DFT results

compound & symmetry & case & theory & result \\
\hline
ScCu2GaO4 & P-3m1 & -0.8% uniaxial strain along [0001] & DFT-PBEsol & total energy per atom referenced to zero strain 0.887 meV atom⁻¹; uniaxial tensile stress (negative in compression) -2.887 GPa \\
HfMoSe3Te & P3m1 & - & optB88-vdW & formation energy -0.7 eV per atom \\